Within r2SCAN+rVV10, the reaction aniline → NHPh* + H* (by N-H scission) on clean Cu(100) (1.01 nm² supercell) is found to have a d_TS(N–H) of the bond cleaved in the reaction of 1.69 Å, a lower bound on the magnitude of the imaginary vibrational frequency at the transition state of 777 cm^-1 and a ZPE(TS) − ZPE(separated reactants) of -0.25 eV.
Within r2SCAN+rVV10, the etch step *NH2 + *NH → *N + NH3(g) (NH3 forming from NH2 and a neighbouring NH; once the site has reacted with 3 HF) on bare AlN(10-10) surface (0.93 nm² surface cell) is found to have a N-H separation at the saddle point (bond formed in the reaction) of 1.28 Å, a N-H separation at the saddle point (bond broken in the reaction) of 1.57 Å, a N-Al distance at the transition state, a bond that the reaction breaks, shorter of two of 2.01 Å, a r‡(N-Al), longer of two cleaved bonds of 2.30 Å and a lower bound on ν‡, the imaginary frequency at the saddle point of 1292 cm^-1.